DFT results

According to HSE06 hybrid DFT, a neutral Al vacancy (next to 8 Al and 4 Cu) in IrCuAl6 [P4/mmm] (32-atom cell, from the pure elements) (remark: doubtful: it includes the strain energy of another functional's geometry) has a defect formation energy of 0.77 eV. At the DFT-LDA level, a neutral Zn vacancy in Zr2Cu2Zn [P4/mbm] (30-atom cell, from the pure elements) (remark: doubtful: it includes the strain energy of another functional's geometry) shows a defect formation energy of 3.03 eV. At the PET-OMat-S (machine-learned potential) level, the neutral point defect Al_Cu (site 1 of 2) in tetragonal Cu3AlS4 [I-42m, no. 121] (40-atom cell, from the pure elements) shows a defect formation energy of -2.36 eV. At the DFT (PBEsol) level, the neutral point defect Mg_Zn (site 1 of 2) in trigonal MgCdZn4O6 [P3, no. 143] (36-atom cell, from the pure elements) shows a defect formation energy of -2.40 eV.